{"formula": "solid In(C13H25N2)(C4H9)2 (C13H25N2 has SMILES CC(=CC(C)=NC(C)(C)C)[N-]C(C)(C)C, C4H9 has SMILES [CH2-]C(C)C)", "case": "molecular solid in P21/c, primitive cell of 4 formula units, assumed to pack like the corresponding aluminum compound", "xc": "r2SCAN-D4//rev-vdW-DF2", "remark": "the same calculation in rev-vdW-DF2 missed its lab check on differences between like compounds", "sublimation energy at 0 K without ZPE [kJ/mol]": 118.9, "ΔH_sub(298 K) estimated as ΔE_static − 2RT [kJ/mol]": 113.9, "D4 dispersion contribution to the static sublimation energy [kJ/mol]": 85.3}